r2SCAN+rVV10//rev-vdW-DF2 gives an adlayer of atomic N on Ir(111) (1.03 nm² cell) an integral formation energy per adsorbate at 13.6 nm⁻², referred to gaseous N$_2$ of 0.65 eV and an integral formation energy per adsorbate at 15.5 nm⁻², referred to gaseous N$_2$ of 0.79 eV.
HSE06-D3(BJ)//r2SCAN+rVV10 predicts that the reaction ZnCl2(DME)* + 2 H* (on O) → Zn vacancy holding 2 H + ZnCl2(DME)(g) (DME = 1,2-dimethoxyethane) at a top Zn atom (originally bonded to 3 O) on pristine wurtzite ZnO(10$\bar{1}$0) (1.34 nm² cell) (remark: not checked against measurements; a state may be metastable) has an E$_{des}$(etch product) of 3.29 eV.
optB88-vdW//rev-vdW-DF2 predicts that CH$_3$CH$_2$C(O)CHCHC(a) → CH$_3$CHC(O)CHCHC(a) + H(a) on the Rh(211) facet (remark: the same calculation in rev-vdW-DF2 missed its lab check) has an activation energy from the adsorbed reactant of 0.59 eV.
r2SCAN+rVV10 predicts that tetragonal (P42/nmc) Hf0.5Zr0.5O2 with Ba on 3.12% of the cation sites and compensating vacancies on 1.56% of the O sites (clamped to the polar phase's (001) plane at -1% biaxial strain, in its own lowest orientation, one quasi-random Zr16Hf15BaO63 cell) (remark: the tetragonal cell is distorted, and is tetragonal only on average) has an ECN(Ba) of 8.5, a mean bond length around Ba of 2.624 angstrom, an ECN(Hf) of 6.5, a mean bond length around Hf of 2.121 angstrom, an ECN(Zr) of 6.8 and a mean bond length around Zr of 2.155 angstrom.
ωB97M-V//ωB97X-D3(BJ) gives gaseous InMe2(GeH3) (name: (germyl)dimethylindium) an In 5p character of the excess-electron orbital in the relaxed anion of 52 %, an In 5s character of the excess-electron orbital in the relaxed anion of 18 %, a H 1s character of the excess-electron orbital in the relaxed anion of 8 %, a C 2p character of the excess-electron orbital in the relaxed anion of 6 %, a portion of the geometry-optimised anion's extra-electron orbital falling outside the shells occupied in the free atoms of 9 % and a root-mean-square orbital radius r$_{rms}$ of the excess electron (relaxed anion) of 2.3 angstrom.
RPBE//r2SCAN+rVV10 gives the reaction Si-H* + BCl3 → Si-BCl2* + HCl (ligand exchange on a hydrogen-ended surface) on 2×1-reconstructed Si(100) with each dimer atom terminated by one H (1.18 nm² cell) (remark: not checked against measurements) an adsorption energy before reaction (negative if bound) of 0.20 eV, an energy of the separated products relative to the separated reactants of 0.83 eV, a reaction energy to the adsorbed product state, referenced to the separated reactants, before desorption of 1.01 eV and a desorption energy of the gas-phase product of -0.18 eV.
RPBE//r2SCAN+rVV10 gives the reaction 1/2 Br2(g) → Br(surface) on initially bare Al(110), after adsorbing 2.2 Br per nm² (0.90 nm² cell) (remark: r2SCAN+rVV10 missed its lab check) a mean energy of reaction for building up this coverage from zero of -1.77 eV and an average reaction energy from 1.1 per nm² to this coverage of -1.74 eV.
rev-vdW-DF2 predicts that SiH4 adsorbed on Co(0001) (remark: this method missed its lab check; some starts fell apart, so it may be short-lived) has an adsorption energy E$_{ads}$ (negative = bound) of -1.90 eV.
r2SCAN predicts that an O atom (bonded to 3 In; 2.95 Å from the defect) at an O vacancy (charge 0; the missing O was bonded to 3 In; nearest metals In at 1.4 Å, In at 2.1 Å, In at 2.2 Å, In at 3.2 Å and In at 3.6 Å) in amorphous phase of In-Ga-Zn-O with 10:1:1 cation stoichiometry (remark: such values missed their lab check; a learned potential made the glass) has a nuclear quadrupole coupling constant C_Q of ¹⁷O of 5.65 MHz and a quadrupole asymmetry parameter η of 0.34.
HSE06 on r2SCAN geometries predicts that the intrinsic stacking fault on (111) in cubic zinc selenide [F$\bar{4}$3m] (repeated every 46 Å) has a calculated bandgap of the fault-free crystal of 2.420 eV.
rev-vdW-DF2 gives the Al/Ni-terminated NiAl(110) surface with adsorbed Ni(CH$_3$N(CH$_3$)CH$_2$CHN(CH$_3$)CH$_3$) (remark: this method missed its lab check) a formation energy taking Ni(s), CH$_4$(g), NH$_3$(g) and H$_2$(g) as the reference states of 5.37 eV.
ωB97M-V//r2SCAN+rVV10 gives the reaction Mg* + Cl* + C2H6(g) → Mg(C2H5)* + HCl(g) at a top Mg atom (originally bonded to 5 Cl) on MgCl2(10-14) (1.56 nm² cell) (remark: not checked against measurements) a ΔE of ligand uptake of 2.86 eV.